TiHfSi2O8 (space group Cmmm, #65), neutral interstitial oxygen, supercell of 24 atoms by PBE -> largest displacement of a host atom 0.704 angstrom
Cd3SeTe2 (space group P3m1, #156) by r2SCAN+rVV10 -> calculated width of the largest electronic gap close to E_F 0.631 eV, calculated energy gap between occupied and unoccupied states 0.631 eV
RbAsF6 (space group R-3, #148), neutral oxygen interstitial defect, supercell of 24 atoms by PBEsol -> calculated width of the largest electronic gap close to E_F 3.690 eV, calculated energy gap between occupied and unoccupied states 3.690 eV
InMo3Te3(0001) surface (space group P6_3/m, #176), 9.1 Å thick layer by LDA (remark: doubtful: the gap is so narrow that the bands may be crossed or inverted) -> calculated E_g 0.14 eV [measured: bulk InMo3Te3 (P63/m): band gap = 0 eV (a metal, no gap)]